Calculated properties

At the r²SCAN level, osmium replacing aluminum (OsAl) in sapphire (alumina) (spin state with total moment 1 μB for defect charge 0 and 0 μB for defect charge -1) (remark: such barriers missed their lab check, and real ones can be far lower) shows a classical electron capture barrier at charge 0 from the configuration coordinate diagram of 0.89 eV, a Marcus activation energy for electron capture by the defect in charge state 0 of 0.77 eV and a non-radiative hole-capture barrier by Marcus theory, starting from charge state -1 of 2.19 eV.

At the harmonic transition-state theory on RPBE//rev-vdW-DF2 level, the reaction Al(N(CH3)2)(hfac)* → Al(N(CH3)2)* + hfac* on Al-terminated θ-CuAl2(001) (hfac: hexafluoroacetylacetonate) (remark: the surface itself rearranges; the barrier may be too low, as DFT didn't follow the whole path; the barrier may be far too high, as the path may not begin at the reactant's lowest pose) shows a log10 of the reverse rate coefficient in s⁻¹ per surface site at 300 °C, for unit coverages of the reacting species of 5.4.

At the r²SCAN level, interstitial Si near the interface of SiO2 on Si3N4 (6.6 Å into the amorphous Si3N4 from interface 2, bonded to 4 N at charge +4, bonded to 1 H + 2 N + 1 Si at charge -2) (remark: one site in one model; shallow levels aren't counted; includes a wider rearrangement of the stack; the defect moves or rebonds away from this site) shows an equilibrium trap charge state with E<sub>F</sub> at E<sub>v</sub> of a-Si<sub>3</sub>N<sub>4</sub> of 4 e and an equilibrium defect charge in the n-type limit, E<sub>F</sub> = E<sub>C</sub> of amorphous Si<sub>3</sub>N<sub>4</sub> of -2 e.

At the r²SCAN level, a single O atom inserted into amorphous WN (mean of the values at each cell's most stable position) (remark: a learned potential made the glass) shows a distance from O to the nearest host atom of 2.02 Å and a coordination number of O of 3.7.

According to PBE0-D3(BJ)//ωB97X-D3(BJ), the gas-phase DEA reaction GeHCl + e⁻ → GeH⁻ + Cl (remark: not checked against measurements) has a thermochemical threshold at 0 K of 2.82 eV.

According to ωB97M-V//PBE0-D3(BJ), the gas-phase reaction SnBr4 + HF → SnFBr3 + HBr (remark: not checked against measurements) has a molar enthalpy of reaction, Δ_rH_m, at 298 K of 42.6 kJ mol⁻¹, a reaction free energy at 298 K and 1 bar of 37 kJ mol⁻¹, a reaction free energy at 500 K and 1 bar of 32 kJ mol⁻¹ and a reaction free energy at 700 K and 1 bar of 26 kJ mol⁻¹.

At the transition-state theory on rev-vdW-DF2 with r2SCAN+rVV10's prefactor level, one Cu atom adsorbed on O-covered TiN(111) (1 ML O at the positions of the next N plane) (remark: the same calculation in r2SCAN+rVV10 missed its lab check on barriers; an idealized termination) shows a Γ<sub>hop</sub> per path in the easiest direction at 25 °C of 4.1e+10 s⁻¹ and a Γ<sub>hop</sub> per path in the easiest direction at 100 °C of 9e+10 s⁻¹.

According to RPBE, the Ta adatom on the Si/Ta-terminated (101) surface of CuAl<sub>2</sub>-type Ta<sub>2</sub>Si (bulk-truncated surface, most stable termination) (remark: the same calculation in r2SCAN missed its lab check on pure metals' adatoms; its lowest form is Ta on Si's site plus Si adatom; this ideal face wouldn't be stable in equilibrium) has an E<sub>m</sub> (∥ [-1-11]) of 1.49 eV, a diffusion activation energy Q = E<sub>f</sub> + E<sub>m</sub> along [-1-11], stoichiometric crystal at 300 °C of 1.77 eV and an energy barrier for migration parallel to [-1-11] from the lowest metastable minimum on the path of 1.28 eV.

At the r2SCAN with spin–orbit coupling + Boltzmann transport with a constant relaxation time level, Pt2 Ta1 (Cmcm) (DFT structure at the r2SCAN level, a axis longest and c shortest) (remark: the same calculation in r2SCAN missed its lab check on Hall coefficients for a constant mean free path) shows a low-field ordinary Hall constant at 295 K for a field applied along the a direction (positive if hole-like) of 3.39 ×10⁻¹⁰ m³/C, an ordinary Hall coefficient for B ∥ b and ω<sub>cτ</sub> ≪ 1 at 295 K (R<sub>H</sub> < 0 for electrons) of 1.16 ×10⁻¹⁰ m³/C, a normal Hall coefficient at 295 K in a weak magnetic field parallel to c (negative for n-type conduction) of 2.85 ×10⁻¹⁰ m³/C and a 295 K ordinary Hall coeff. (low field, avg. over directions, − for electrons, + for holes) of 2.47 ×10⁻¹⁰ m³/C.

At the RPBE//rev-vdW-DF2 level, CH<sub>3</sub>CHCHCCH/IrAl(110) with mixed Al/Ir termination (remark: the same calculation in rev-vdW-DF2 missed its lab check on binding energies) shows an adsorption Gibbs free energy ΔG<sub>ads</sub>(T, p) at T = 200 °C and p = 10 Pa, harmonic approximation of 0.01 eV, an adsorption Gibbs free energy ΔG<sub>ads</sub>(T, p) at T = 300 °C and p = 10 Pa, harmonic approximation of 0.33 eV and an adsorption Gibbs free energy ΔG<sub>ads</sub>(T, p) at T = 400 °C and p = 10 Pa, harmonic approximation of 0.65 eV.

At the PBE0-D3(BJ) level, gaseous SnCl3(OPh) shows a Sn-L bond length (L bound through Cl) of 2.294 Å, a Sn-L bond length (L bound through O) of 1.947 Å, a q(Sn) of the central atom, IAO of 1.45 e and a QTAIM charge on the central Sn of 2.18 e.

At the ωB97M-V/C-PCM//B3LYP-D4 level, the aqueous cleavage of the Si-Cl bond of Si(OSiH3)2(OH)-Cl (a cluster model of SiO2 with leftover Cl) by water (neat H₂O, associative path, 3 added explicit H₂O) (remark: this method missed its lab check; the change with temperature is unreliable) shows a log10 of the reaction rate per bond in 1/s from the Eyring equation for pure water at 80 °C of 5.1 and a log10 of the reaction rate per bond in 1/s from the Eyring equation for pure water at 160 °C of 5.0.